Simulation summary

DFT-r2SCAN run on Y₂TiAu₃Al₄ intermetallic (P4̄m2) finished: Au–Al nearest-neighbor distance = 2.49 angstrom, Ti–Al nearest-neighbor distance = 2.64 angstrom, Y–Al nearest-neighbor distance = 3.18 angstrom